We ran r²SCAN on an In atom (neighbours O at 2.08, 2.10 and 2.24 Å; H at 1.68 Å; nearest metal In at 3.37 Å; 1.68 Å from the defect) at an O vacancy holding one H (charge 0; as H on metal; the missing O was bonded to 2 In and 1 Zn; nearest metals In at 1.9 Å, In at 2.3 Å, Zn at 2.4 Å, In at 3.2 Å and Zn at 3.3 Å) in amorphous InGaZnO4 of low density (5.53 g/cm³) (remark: not checked against measurements; a learned potential made the glass; this method's Ga and In couplings were 30 to 70% too small in two measured radicals; the isotropic part lacks core polarization; this form is never the stable one in HSE06) and found that its isotropic ¹¹⁵In HFCC is -176 MHz, its smallest-magnitude eigenvalue of the In-115 hyperfine matrix is -164 MHz, its principal value of A(¹¹⁵In) with the second-largest magnitude is -180 MHz and its largest-magnitude eigenvalue of the In-115 hyperfine matrix is -185 MHz.